Computed values

crystal, space group, system, method, remark, result
Fe3Si, Fm-3m, "Ir substituting for Si, 1 in 8", PBEsol, -, DOS near EF (about ±0.4 eV) 0.934 states/eV per atom; spin polarisation in the vicinity of the Fermi level 8.99 %; net μ_spin per cell 42.13 μB; maximum site-projected spin moment 2.524 μB
Hf3V2Se9Te, P3m1, -, r²SCAN+D3(BJ), -, DOS near EF (about ±0.4 eV) 0.330 states/eV per atom; spin polarisation in the vicinity of the Fermi level 69.10 %; maximum site-projected spin moment 1.568 μB
TiMoNi2Al4, Pmm2, "Nb_Mo, 1 out of 4", HSE06, -, DOS near EF (about ±0.4 eV) 0.440 states/eV per atom
Ti3RuCoCu, P4mm, "W_Ti (next to 4 Co, 4 Ru and 6 Ti), 1 out of 12", vdW-DF3-opt1, -, DOS near EF (about ±0.4 eV) 0.963 states/eV per atom
ScRu2RhGa4, R-3m, "Ge_Ga (next to 6 Ga, 3 Rh, 4 Ru and 1 Sc), 1 out of 16", PBEsol, -, DOS near EF (about ±0.4 eV) 0.333 states/eV per atom
FeZn2, I41/amd, -, r2SCAN, -, DOS near EF (about ±0.4 eV) 0.383 states/eV per atom; spin polarisation in the vicinity of the Fermi level -31.15 %; arithmetic mean of the Voigt and Reuss shear moduli 52.20 GPa; Hill-averaged Young's modulus 137.1 GPa; elastic stiffness constant C11 167.5 GPa; elastic stiffness constant C12 85.63 GPa
Y2ScZn, P4mm, -, r2SCAN, -, DOS near EF (about ±0.4 eV) 1.172 states/eV per atom
In3GeO6, Cmc21, "Sn_In (5-fold site), 1 out of 12", r2SCAN, -, DOS near EF (about ±0.4 eV) 0.085 states/eV per atom
B11 TiAu, P4/nmm, "Y_Ti, 1 out of 16", PBEsol, -, DOS near EF (about ±0.4 eV) 0.647 states/eV per atom
LaInAl, P31m, -, HSE06, -, DOS near EF (about ±0.4 eV) 0.479 states/eV per atom
Ru6CuIr2Co6, Cm, -, GAM, not the ground state, DOS near EF (about ±0.4 eV) 1.308 states/eV per atom; spin polarisation in the vicinity of the Fermi level -16.54 %; maximum site-projected spin moment 1.803 μB
IrRhIn2, P4/mmm, "Ni_Rh, 1 out of 8", PBEsol, -, DOS near EF (about ±0.4 eV) 0.453 states/eV per atom
Nb7Au, P4/mmm, -, r²SCAN+rVV10, -, DOS near EF (about ±0.4 eV) 0.838 states/eV per atom
Ba2In7Al, P-4m2, "neutral Vac_Ba, periodic cell with 30 atoms", r²SCAN+SOC, -, DOS near EF (about ±0.4 eV) 0.293 states/eV per atom
V2Mn3CoSi2, R3m, "neutral Va_Mn (site 1 of 3), periodic cell with 32 atoms", r2SCAN, "doubtful: a missing or small moment may come from starting with too little spin, or none", DOS near EF (about ±0.4 eV) 0.471 states/eV per atom
InB4P3Sb2, Cm, -, vdW-DF3-opt2, -, DOS near EF (about ±0.4 eV) 0.098 states/eV per atom